First-principles data

A Ga atom (bonded to 5 O; 3.98 Å from the defect) at an O vacancy holding two H (charge +2; as one H on metal and a hydroxyl; the missing O was bonded to 2 Ga and 1 Zn; nearest metals Ga at 1.7 Å, Ga at 1.9 Å, Zn at 2.3 Å, Zn at 2.7 Å and Ga at 3.4 Å) in gallium zinc oxide (amorphous, 1 Ga per 1 Zn) was studied in HSE06 on r²SCAN geometries (remark: such values missed their lab check; a learned potential made the glass), where its C_Q (e²qQ/h) of ⁷¹Ga equals -23.1 MHz. A Ga atom (bonded to 4 O; 3.02 Å from the defect) at an O vacancy holding one H (charge -1; as H on metal; the missing O was bonded to 3 Ga; nearest metals Ga at 1.7 Å, Ga at 1.8 Å, Ga at 2.2 Å, In at 3.2 Å and Ga at 3.4 Å) in indium gallium oxide (amorphous, 1 In per 5 Ga) was studied in HSE06 on r²SCAN geometries (remark: such values missed their lab check; a learned potential made the glass; metals trap two of the electrons, and in HSE06 such forms are almost never as stable as charge +1), where its C_Q (e²qQ/h) of ⁷¹Ga equals 15.3 MHz. Within HSE06 on r²SCAN geometries, a Ga atom (bonded to 5 O at 1.83 to 1.98 Å) in gallium zinc oxide (amorphous, 5 Ga per 1 Zn) (defect-free, melt-quenched sample 4) (remark: such values missed their lab check; a learned potential made the glass) is found to have a C_Q (e²qQ/h) of ⁷¹Ga of -7.0 MHz. Within HSE06 on r²SCAN geometries, a Ga atom (bonded to 4 O at 1.82 to 1.85 Å) in amorphous oxide with a metal composition of In:Ga:Zn = 3:2:1 (defect-free, melt-quenched sample 5) (remark: such values missed their lab check; a learned potential made the glass) is found to have a C_Q (e²qQ/h) of ⁷¹Ga of -7.8 MHz. Within HSE06 on r²SCAN geometries, a Ga atom (neighbours O at 1.82, 1.86 and 1.90 Å; H at 1.55 Å; nearest metal Zn at 3.04 Å; 1.55 Å from the defect) at an O vacancy with one H 2.2 Å away (charge -1; as H on metal; the missing O was bonded to 1 Ga and 2 Zn; the metals nearest to the vacant site are In at 1.6 Å, In at 1.8 Å, Ga at 2.5 Å, Zn at 2.6 Å and Zn at 3.2 Å) in amorphous oxide with a metal composition of In:Ga:Zn = 2:1:3 (remark: such values missed their lab check; a learned potential made the glass; the structure isn't a minimum in HSE06; metals trap two of the electrons, and in HSE06 such forms are almost never as stable as charge +1; includes a lasting rearrangement of the glass) is found to have a C_Q (e²qQ/h) of ⁷¹Ga of -17.1 MHz and a quadrupolar asymmetry of 0.63. Within r2SCAN meta-GGA, a Ga atom (bonded to 5 O at 1.84 to 2.20 Å) in amorphous In-Ga oxide (In:Ga = 1:2) (defect-free, quenched sample 4) (remark: such values missed their lab check; a learned potential made the glass) is found to have a C_Q (e²qQ/h) of ⁷¹Ga of 17.6 MHz and a quadrupolar asymmetry of 0.84. Within r2SCAN meta-GGA, a Ga atom (bonded to 4 O; 3.73 Å from the defect) at an O vacancy (charge 0; the missing O was bonded to 4 In; nearest metals In at 1.8 Å, In at 2.1 Å, In at 2.3 Å, In at 2.7 Å and Ga at 3.7 Å) in indium gallium oxide (amorphous, 2 In per 1 Ga) (remark: such values missed their lab check; a learned potential made the glass; the sign means little, as η is near 1) is found to have a C_Q (e²qQ/h) of ⁷¹Ga of 9.8 MHz and a quadrupolar asymmetry of 0.99. A Ga atom (bonded to 4 O at 1.83 to 1.88 Å) (the highest in coupling of 3 such) in amorphous In-Ga oxide (In:Ga = 1:1) (defect-free, quenched sample 8) was studied in HSE06 on r²SCAN geometries (remark: such values missed their lab check; a learned potential made the glass), where its C_Q (e²qQ/h) of ⁷¹Ga equals 31.8 MHz. A Ga atom (bonded to 4 O; to 5 O without the defect; 2.28 Å from the defect) at an O vacancy holding two H (charge +2; as one H on metal and a hydroxyl; the missing O was bonded to 2 Ga and 2 Zn; nearest metals Zn at 1.5 Å, Ga at 1.9 Å, Zn at 2.2 Å, Ga at 2.3 Å and Ga at 3.3 Å) in amorphous oxide with a metal composition of In:Ga:Zn = 1:3:2 was studied in HSE06 on r²SCAN geometries (remark: such values missed their lab check; a learned potential made the glass), where its C_Q (e²qQ/h) of ⁷¹Ga equals 22.8 MHz. A Ga atom (bonded to 4 O at 1.80 to 1.85 Å) in amorphous Ga-Zn oxide (Ga:Zn = 1:2) (defect-free, quenched sample 7) was studied in r2SCAN meta-GGA (remark: such values missed their lab check; a learned potential made the glass), where its C_Q (e²qQ/h) of ⁷¹Ga equals 17.3 MHz and its quadrupolar asymmetry equals 0.79. Within LAK on r²SCAN geometries, a Ga atom (bonded to 4 O; 3.72 Å from the defect) at an O vacancy holding two H (charge 0; as two H on metals; the missing O was bonded to 1 Ga and 3 Zn; nearest metals Zn at 1.6 Å, Ga at 2.0 Å, Zn at 2.2 Å, Zn at 2.3 Å and Ga at 3.3 Å) in gallium zinc oxide (amorphous, 1 Ga per 5 Zn) (remark: such values missed their lab check; a learned potential made the glass) is found to have a C_Q (e²qQ/h) of ⁷¹Ga of -17.3 MHz. Within r2SCAN meta-GGA, a Ga atom (bonded to 5 O; 3.98 Å from the defect) at interstitial H (charge -1; as H on metal; nearest metals Ga at 1.7 Å, Zn at 1.8 Å, Ga at 2.7 Å, Ga at 3.1 Å and In at 3.2 Å) in amorphous oxide with a metal composition of In:Ga:Zn = 2:3:1 (remark: such values missed their lab check; a learned potential made the glass; usually not the lowest form at this charge; the sign means little, as η is near 1) is found to have a C_Q (e²qQ/h) of ⁷¹Ga of 6.8 MHz and a quadrupolar asymmetry of 0.91. A Ga atom (bonded to 5 O; 2.38 Å from the defect) at interstitial H (charge -1; as a hydroxyl; nearest metals Ga at 2.4 Å, Ga at 2.4 Å, Ga at 2.5 Å, Ga at 3.0 Å and Ga at 3.2 Å) in amorphous-phase Ga2O3 was studied in LAK on r²SCAN geometries (remark: such values missed their lab check; a learned potential made the glass; metals trap two of the electrons), where its C_Q (e²qQ/h) of ⁷¹Ga equals -8.5 MHz. A Ga atom (bonded to 4 O; 2.69 Å from the defect) at interstitial H (charge -1; as a hydroxyl; nearest metals Ga at 2.4 Å, Ga at 2.4 Å, Ga at 2.7 Å, Zn at 2.8 Å and Ga at 3.1 Å) in amorphous Ga-Zn oxide (Ga:Zn = 2:1) was studied in r2SCAN meta-GGA (remark: such values missed their lab check; a learned potential made the glass; metals trap two of the electrons; includes a lasting rearrangement of the glass), where its C_Q (e²qQ/h) of ⁷¹Ga equals 9.2 MHz and its quadrupolar asymmetry equals 0.75. A Ga atom (neighbours O at 1.83, 1.85 and 1.86 Å; H at 1.57 Å; nearest metal Zn at 3.01 Å; 1.57 Å from the defect) at an O vacancy with one H 3.1 Å away (charge -1; as H on metal; the missing O was bonded to 3 Ga; the metals nearest to the vacant site are Ga at 1.6 Å, Ga at 2.3 Å, Ga at 2.6 Å, Ga at 3.0 Å and Zn at 3.2 Å) in amorphous In-Ga-Zn oxide (In:Ga:Zn = 1:4:1) was studied in HSE06 on r²SCAN geometries (remark: such values missed their lab check; a learned potential made the glass; it may ionize in a larger cell; metals trap two of the electrons, and in HSE06 such forms are almost never as stable as charge +1; includes a lasting rearrangement of the glass), where its C_Q (e²qQ/h) of ⁷¹Ga equals 14.3 MHz and its quadrupolar asymmetry equals 0.25. Within r2SCAN meta-GGA, a Ga atom (bonded to 4 O; 3.92 Å from the defect) at an O vacancy holding two H (charge +2; as one H on metal and a hydroxyl; the missing O was bonded to 2 In and 2 Zn; nearest metals In at 2.1 Å, In at 2.1 Å, Zn at 2.2 Å, Zn at 2.5 Å and Ga at 3.4 Å) in amorphous InGaZnO4 (cooled at 3 K/ps) (remark: such values missed their lab check; a learned potential made the glass) is found to have a C_Q (e²qQ/h) of ⁷¹Ga of -14.5 MHz and a quadrupolar asymmetry of 0.36. Within LAK on r²SCAN geometries, a Ga atom (bonded to 4 O; 3.67 Å from the defect) at an O vacancy with one H 3.7 Å away (charge -1; as H on metal; the missing O was bonded to 1 In, 1 Ga and 1 Zn; the metals nearest to the vacant site are In at 2.2 Å, In at 2.6 Å, Ga at 3.3 Å, Zn at 3.6 Å and Ga at 3.8 Å) in amorphous oxide with a metal composition of In:Ga:Zn = 2:1:1 (remark: such values missed their lab check; a learned potential made the glass; it may ionize in a larger cell; metals trap two of the electrons, and in HSE06 such forms are almost never as stable as charge +1; includes a lasting rearrangement of the glass) is found to have a C_Q (e²qQ/h) of ⁷¹Ga of 18.9 MHz. Within r2SCAN meta-GGA, a Ga atom (bonded to 4 O; 3.84 Å from the defect) at interstitial H (charge +1; as a hydroxyl; nearest metals Zn at 2.4 Å, Ga at 2.5 Å, In at 2.7 Å, Zn at 2.8 Å and Zn at 2.9 Å) in amorphous oxide with a metal composition of In:Ga:Zn = 1:2:1 (remark: such values missed their lab check; a learned potential made the glass) is found to have a C_Q (e²qQ/h) of ⁷¹Ga of 19.0 MHz and a quadrupolar asymmetry of 0.46. A Ga atom (bonded to 5 O; 3.15 Å from the defect) at interstitial H (charge -1; as a hydroxyl; nearest metals Zn at 2.4 Å, In at 2.5 Å, Zn at 2.6 Å, Zn at 3.0 Å and In at 3.0 Å) in amorphous In-Ga-Zn oxide (In:Ga:Zn = 2:1:2) was studied in LAK on r²SCAN geometries (remark: such values missed their lab check; a learned potential made the glass; it may ionize in a larger cell; metals trap two of the electrons, and in HSE06 such forms are almost never as stable as charge +1; includes a lasting rearrangement of the glass), where its C_Q (e²qQ/h) of ⁷¹Ga equals -10.1 MHz. A Ga atom (bonded to 4 O; 2.87 Å from the defect) at interstitial H (charge -1; as H on metal; nearest metals In at 1.7 Å, Ga at 2.4 Å, Ga at 2.9 Å, In at 2.9 Å and In at 3.2 Å) in amorphous oxide with a metal composition of In:Ga:Zn = 3:1:1 was studied in LAK on r²SCAN geometries (remark: such values missed their lab check; a learned potential made the glass; usually not the lowest form at this charge), where its C_Q (e²qQ/h) of ⁷¹Ga equals -12.0 MHz.